## amorphous InGaZnO4 quenched at 3 K/ps, Zn atom (bonded to 4 O; 3.02 Å from the defect) at interstitial H (charge -1; as H on metal; nearest metals Ga at 1.6 Å, Zn at 2.0 Å, Ga at 2.7 Å, Ga at 2.8 Å and Zn at 3.0 Å)
LAK on r2SCAN geometries results
remark: such values missed their lab check; a learned potential made the glass; usually not the lowest form at this charge
quadrupole coupling C_Q of ⁶⁷Zn: -25.2 MHz